- CsAlP2Se7 (C2): r²SCAN+rVV10 electron mass in a direction 15° away from the perpendicular to the b–c plane 0.30 m₀, me*[010] 0.84 m₀, me* (15° from [001]) 3.3 m₀
- CsRbGeSe3 (C2/m): r²SCAN+rVV10 effective electron mass at 17° to the [101] direction 0.92 m₀, me*[010] 0.99 m₀, effective electron mass at 4° to the [10−1] direction 2.5 m₀
- K3NaCo2Cl8 (P-3m1): r²SCAN+U+rVV10 in-plane electron effective mass m*ab 38 m₀, electron effective mass me* along the c direction 16 m₀
- Ho3CuGeS7 (P63): r2SCAN in-plane electron effective mass m*ab 1.0 m₀, electron effective mass me* along the c direction 0.44 m₀
- barium bromapatite (Ba5(PO4)3Br): r2SCAN in-plane electron effective mass m*ab 0.94 m₀, electron effective mass me* along the c direction 0.44 m₀
- Rb2SiO3 (rubidium metasilicate) (P21/c): r2SCAN electron effective mass in a direction tilted 25 degrees from the a axis 0.50 m₀, me* perpendicular to that axis 0.47 m₀
- KMg4AsP2 (P4/mmm): r2SCAN in-plane electron effective mass m*ab 0.35 m₀, electron effective mass me* along the c direction 0.71 m₀
- NiMn2V3(PO4)6 (R3): r²SCAN+U in-plane electron effective mass m*ab 34 m₀, electron effective mass me* along the c direction 21 m₀
- ZnInAlTe3Se (P1): r²SCAN+rVV10 effective electron mass at 17° to the [1−1−1] direction 0.35 m₀, effective electron mass at 8° to the [101] direction 0.40 m₀, effective electron mass at 5° to the [11−1] direction 0.72 m₀
- Cs2PdPt2S4 (Fmmm): r²SCAN+rVV10 electron effective mass me* along the c direction 0.93 m₀, me*[010] 1.9 m₀, electron effective mass along a 2.7 m₀
- NaSm3GeS7 (P63): r2SCAN in-plane electron effective mass m*ab 1.2 m₀, electron effective mass me* along the c direction 0.64 m₀
- K2PdTe2 (Immm): r²SCAN+rVV10 electron effective mass along a 0.27 m₀, me*[010] 0.31 m₀, electron effective mass me* along the c direction 16 m₀
- BiMnIn2S6 (P21/m): r²SCAN+rVV10 me*[010] 0.72 m₀, me* (10° from c*) 29 m₀
- LiSrAl3N4 (strontium lithium nitridoaluminate) (P-1): r2SCAN electron mass in a direction 26° away from the perpendicular to the b–c plane 0.45 m₀, effective electron mass at 8° to the [011] direction 0.70 m₀, effective electron mass at 14° to the [1−11] direction 0.74 m₀
- C5H12F5N2P (Cc): r²SCAN+rVV10 effective electron mass at 7° to the [101] direction 2.5 m₀, effective electron mass at 23° to the [10−1] direction 7.7 m₀
- K(NH3)2I (C2/c): r²SCAN+rVV10 me* (2° from [001]) 0.36 m₀, me*[010] 0.41 m₀, electron mass in a direction 2° away from the perpendicular to the b–c plane 0.45 m₀
- LiAgO2 (P42/mmc): r2SCAN in-plane electron effective mass m*ab 0.76 m₀, electron effective mass me* along the c direction 0.58 m₀
- SrAg2F4 (Cmmm): r2SCAN electron effective mass me* along the c direction 0.42 m₀, electron effective mass along a 0.48 m₀, me*[010] 0.48 m₀
- ZnV2O6 (zinc metavanadate) (C2/c): r2SCAN me*[010] 2.0 m₀, me* (12° from [001]) 2.9 m₀, electron mass in a direction 12° away from the perpendicular to the b–c plane 11 m₀
- SrCaCrNbO6 (Pc): r²SCAN+U me*[010] 1.3 m₀, electron effective mass along a 1.3 m₀, effective mass of electrons along the ab-plane normal 2.5 m₀
- NbSe2Cl2 (P-1): r²SCAN+rVV10 electron effective mass in a direction tilted 22 degrees from the a axis 0.60 m₀, me* (6° from [001]) 5.8 m₀, electron effective mass at 6° from the normal to the ac plane 7.3 m₀
- Rb2SeBr4 (I4/mmm): r²SCAN+rVV10 in-plane electron effective mass m*ab 0.46 m₀, electron effective mass me* along the c direction 29 m₀
- CaSnSe2 (P4/nmm): r²SCAN+rVV10 in-plane electron effective mass m*ab 0.097 m₀, electron effective mass me* along the c direction 2.0 m₀
- InCrF6 (C2/m): r²SCAN+U+rVV10 effective electron mass at 2° to the [10−1] direction 0.98 m₀, electron effective mass along [101] 2.4 m₀, me*[010] 32 m₀
- MgCdS2 (P4/mmm): r2SCAN in-plane electron effective mass m*ab 0.27 m₀, electron effective mass me* along the c direction 0.19 m₀
- BaB2S4 (P21/c): r2SCAN electron mass in a direction 20° away from the perpendicular to the b–c plane 0.73 m₀, me* (20° from [001]) 1.2 m₀, me*[010] 1.8 m₀
- LiTlPaTe3 (P21/m): r²SCAN+rVV10 me*[010] 4.8 m₀, electron effective mass along a 5.8 m₀, effective mass of electrons along the ab-plane normal 40 m₀
- LiCoMnO4 (Imma): r²SCAN+U me*[010] 0.97 m₀, electron effective mass along a 1.6 m₀, electron effective mass me* along the c direction 8.2 m₀
- Ba2La2CoTe2O12 (R-3): r²SCAN+U in-plane electron effective mass m*ab 0.68 m₀, electron effective mass me* along the c direction 3.2 m₀
- Ge2O3F2 (P-1): r2SCAN effective electron mass at 15° to the [110] direction 0.33 m₀, effective electron mass at 14° to the [101] direction 0.37 m₀, effective electron mass at 18° to the [011] direction 0.39 m₀
- Ba3LaIrO6 (R-3c): r2SCAN in-plane electron effective mass m*ab 3.5 m₀, electron effective mass me* along the c direction 0.43 m₀
- LaBSe3 (P21/c): r2SCAN electron effective mass in a direction tilted 3 degrees from the a axis 1.6 m₀, me*[010] 1.8 m₀, me* (3° from c*) 8.0 m₀